DFT results

Fe6Sn6Zr (space group P6/mmm) by DFT (r2SCAN) → maximum local magnetic moment 2.71 Bohr magnetons, Js 0.00 T, Fermi-level spin polarization magnitude 0.00 %, E(lowest non-FM order) − E(FM) -7.8 meV per magnetic atom
FeRh2Zn (0 0 1) surface (space group P4/mmm) by DFT (r2SCAN) → surface energy σ 2.0 J m⁻²
L12 NbRh3 (1 1 1) surface by DFT (r2SCAN) → surface energy σ 2.5 J m⁻²
AlC4NSi4 (0 1 0) surface (space group Cmc21) by DFT (r2SCAN) → surface energy σ 2.5 J m⁻²
I2Zr (space group P63/mmc) by rev-vdW-DF2 → calculated lowest direct bandgap 1.12 eV; vs expt.: I2Zr (α (β-MoTe2 type), P21/m): band gap 0.1 eV (approximate, electrical)
AgMgO4RbSn (space group P21/c) by DFT (r2SCAN) → elastic shear modulus 43 GPa, E-modulus 114 GPa
CuKLiO4P (space group P32) by hybrid DFT (HSE06) → magnetic moment 0.0 Bohr magnetons per atom
Al7Li3Mg2Sb4Te8 (space group P1) by r²SCAN+rVV10 → elastic shear modulus 17 GPa, E-modulus 45 GPa
Ga4N13P3Si3 (space group P-43n) by DFT (PBEsol) → mass per unit volume 4.09 g/cm^3, signed distance to the hull of all other phases (positive above) -19 meV/atom
BF8KMg2 (space group P21/m) by DFT (r2SCAN) → elastic shear modulus 20 GPa, E-modulus 51 GPa
GdO48SbSn22 (space group Cmm2) by DFT (r2SCAN) → elastic shear modulus 95 GPa, E-modulus 247 GPa
Ag3TaTe4 (space group Pm), spin polarisation off by DFT (r2SCAN) → mean atomic volume 27 A^3/atom
ordered Ge0.25Si0.75 (space group R-3m) by DFT (r2SCAN) → ΔEf 0.0 eV atom⁻¹
AlFe9 (space group P4/nmm) by DFT (r2SCAN) → ΔEf 0.0 eV atom⁻¹
GeTiV (space group I4/mmm) by DFT (r2SCAN) → average formation energy E_f for a vacancy set 2.65 eV
Ga6La (space group Cmcm) by DFT (r2SCAN) → mean atomic volume 20 A^3/atom
Al6MgP8Si (space group Pm) by DFT (r2SCAN) → ΔEf -0.7 eV atom⁻¹
Cu3K3S7W2 (space group P21) by DFT (r2SCAN) → mass per unit volume 3.89 g/cm^3, signed distance to the hull of all other phases (positive above) 27 meV/atom, cohesive energy Ec 4.26 eV atom⁻¹
O12Pb2SnSrTlV3 (space group P-1) by DFT (r2SCAN) → ΔEf -2.2 eV atom⁻¹
AcAlCoLaO6 (2 1 1) surface (space group F-43m), spin polarisation off by DFT (r2SCAN) → surface energy σ 1.8 J m⁻²
rhombohedral AlO3Pr by DFT (r2SCAN) → ΔEf -3.6 eV atom⁻¹
MoS2Tl (space group P63/mmc) by r²SCAN+rVV10 → ΔEf -0.7 eV atom⁻¹
Cs3Ga2AsSe3 (space group Pnma) by r²SCAN+rVV10 → ΔEf -1.1 eV atom⁻¹
AlCo4Mn3 (1 0 2) surface (space group I4/mmm) by DFT (r2SCAN) → surface energy σ 2.6 J m⁻²